Within SCAN, the (101) surface plane of cassiterite (SnO₂) (film thickness 8.0 Å) is found to have an ionization energy of 7.5 eV. In experiments on SnO2 (P42/mnm), the ionisation energy is 8.6 eV. tetragonal RuTa₂ (#139) was studied in HISS+SOC, where its calculated band gap equals 0.0 eV. orthorhombic Ta₂Zr₂Mg₅ (#71) was studied in r2SCAN+rVV10 (remark: doubtful: it includes the strain energy of another functional's geometry), where its energy of mixing from Mg5Zr4 and Mg5Ta4 in the I4/mmm structure equals 28.50 meV/atom. cubic Cu₃Ge (#221) was studied in PET-OMat-S (machine-learned potential), where its formation energy equals 0.0 eV/atom. hexagonal OsZrAs (#189) was studied in rev-vdW-DF2 (remark: doubtful: it includes the strain energy of another functional's geometry), where its formation energy equals -0.6 eV/atom. Within r²SCAN, tetragonal SnZn₃Se₄ (#121) is found to have a volume of 26 Å³/atom. Ni_{Co} (site 1 of 4) in rhombohedral CuCo (#160) (6.25% Ni substitution) was studied in r2SCAN+rVV10, where its density of states within about 0.4 eV of the Fermi level equals 0.597 states/eV per atom, its spin polarisation near the Fermi level equals -51.55 %, its net spin moment of the cell equals 27.46 μB and its largest spin moment on one atom equals 1.923 μB. Within r²SCAN, the (010) surface of Ba2HfOS3 (Immm) (5.0 Å film) is found to have a surface energy of 0.6 J/m2. monoclinic CaSb₇Te₆ (#8) (middle pair) was studied in LDA (remark: doubtful: it includes the strain energy of another functional's geometry), where its interaction energy of the pair (negative for attraction) equals 1.894 eV. Within HSE06, Pb_{Ga} (next to 4 As) in tetragonal ordered GaAs₀.₈Sb₀.₂ (#82) (substituted fraction x = 1/20) (remark: doubtful) is found to have a substitution energy of 2.0 eV. The (001) surface of Hf4TaN4 (I4/m) (6.8 Å film) was studied in SCAN+rVV10, where its work function equals 3.2 eV. Neutral V_{Ga} (site 1 of 7) in triclinic Ga₇InTe₂Se₆ (#1) (supercell size: 32 atoms, reference: pure elements) was studied in rVV10, where its formation energy equals 2.3 eV. rhombohedral Pd₂Te₃ (#148) was studied in OFR2, where its density of states within about 0.4 eV of the Fermi level equals 0.519 states/eV per atom. orthorhombic ordered Ba₀.₇₅Ca₀.₂₅S (#65) was studied in PBEsol, where its formation energy equals -2.1 eV/atom. Within r²SCAN, Mo_{Y} (site 2 of 2) in tetragonal YSi₃ (#139) (6.25% Mo substitution) (remark: doubtful: the result may have an error that comes from the set-up or the analysis) is found to have a mean distance from the doped site to its 12 nearest neighbours of 3.003 Å. orthorhombic Ir₅Sc₆Mg(001) surface (#71) (film thickness 13.7 Å) was studied in r²SCAN, where its work function equals 3.8 eV. monoclinic Pt₇Rh₃(100) surface (#12) (film thickness 6.9 Å) was studied in SOGGA (remark: doubtful: it includes the strain energy of another functional's geometry), where its surface energy equals 2.6 J/m2. Within LDA, W_{Ta} in cubic TaKO₃ (substituted fraction x = 1/8) (remark: doubtful) is found to have a net spin moment of the cell of 0.006 μB and a largest spin moment on one atom of 0.001 μB. Within PBEsol, neutral Ir_{Zr} in tetragonal Ir₂TaZr (#123) (supercell of 32 atoms) is found to have a density of states within about 0.4 eV of the Fermi level of 0.736 states/eV per atom. Within HSE06, rhombohedral CrAuTe₂(101̄0) surface (#166) (film thickness 10.3 Å) is found to have a net magnetic moment of 0.8 μB/atom. Within MS0, neutral Sb_{S} (6-fold site) in triclinic InSbSTe₂ (#1) (supercell size: 30 atoms, reference: pure elements) (remark: doubtful: it includes the strain energy of another functional's geometry) is found to have a formation energy of 1.1 eV. hexagonal ScCsS₂(112̄0) surface (#194) (film thickness 5.7 Å) was studied in HISS, where its electron affinity equals 1.6 eV. Within r²SCAN, a neutral Ti interstitial in Ti4C2AsP (P-6m2) (32-atom cell) is found to have a largest shift of a host atom of 1.815 Å. monoclinic In₄FeTi₇N₄ (#12) (small pair separation) was studied in PBEsol, where its density of states within about 0.4 eV of the Fermi level equals 0.589 states/eV per atom, its spin polarisation near the Fermi level equals 0.97 %, its net spin moment of the cell equals 5.107 μB and its largest spin moment on one atom equals 2.111 μB.